First-principles data

We ran r²SCAN+rVV10 on SmAgSe₂ (space group R3̄m) and found that its formation energy from the elements is -1.38 eV atom⁻¹.
When Zn(OH)2·H2O (space group Pc) is calculated with r²SCAN, the net magnetization is 0.00 μ_B/atom.